With r2SCAN+rVV10, we obtain for a 2-atom Ta cluster on monolayer 1T-PtSe2 (lowest form found, including any reaction with the surface) (remark: an atom lies within the surface; it reacts with the surface, and a lower structure may well be missing) a shortest intracluster Ta–Ta distance of 2.77 Å, a d_min to surface Se of 2.42 Å, a total Bader charge of the cluster of 3.33 e, a Hirshfeld-partitioned net spin moment on the supported cluster of 0.0 μ_B and an E_adh, frozen free-cluster reference (positive = bound) of 13.46 eV.